| crystal | symmetry | method | result |
|---|---|---|---|
| BaMnP₂O₇ | P1̄, triclinic | r²SCAN+U | elastic stiffness C45 4.9 GPa; elastic stiffness C46 3.8 GPa; elastic stiffness C56 -3.0 GPa |
| RbCaInCl₆ | P3̄1c, trigonal | r²SCAN+rVV10 | per-atom electron population of the occupied Rb(4p) states 6.0; normalized first moment of the occupied Rb 4p projected density of states about the VBM -7.93 eV; per-atom electron population of the occupied In(5s) states 0.8; normalized first moment of the occupied In 5s projected density of states about the VBM -5.50 eV; per-atom electron population of the occupied In(5p) states 1.4; per-atom electron population of the occupied Cl(3p) states 5.6 |
| LaRuGeN | P4/nmm, tetragonal | r2SCAN | R(450 nm) 34 %; R(550 nm) 37 %; R(633 nm) 35 %; R(650 nm) 34 % |
| C₃₀H₃₂Cl₂Cu₂N₆O₂S₂ | C2/m, monoclinic | r²SCAN+rVV10 | ratio of bulk modulus to shear modulus 2.12; longitudinal acoustic velocity 4.09 km s⁻¹; shear sound velocity 2.20 km s⁻¹; average sound velocity 2.46 km s⁻¹; Debye temperature (ΘD) 344 K; minimum lattice thermal conductivity 1.0 W/m-K |
| CsKHgF₆ | P3m1, trigonal | r²SCAN shifted to the HSE06 gap | ordinary refractive index at 589 nm 1.98; refractive index along the c axis at 589 nm 1.82 |
| TlScCl4 | P2/c | r²SCAN+rVV10 | Sc–Cl nearest-neighbor distance 2.39 Å; Tl–Cl nearest-neighbor distance 3.11 Å |
| DyMgSn | I4/mmm, tetragonal | r2SCAN | mean atomic volume 25.4 A^3/atom |
| AgIrS₂ | P2/c, monoclinic | r2SCAN | formation energy -0.36 eV per atom |